| Crystal | Symmetry | Theory | Conduction-band effective mass [m0] |
|---|---|---|---|
| tin chloride (SnCl4) | P2/c | GGA-PBE | 0.76 |
| ordered MoS0.25Se1.75 | P3m1 | PBE+D3(BJ) | 0.59 |